Simulation summary

| compound | space group | method | minimum optical phonon frequency ω_min at the Γ point (imaginary modes negative) [cm-1] |
|---|---|---|---|
| GeSi3O8 | Immm | PET-OMat-S (machine-learned potential) | 183.4 |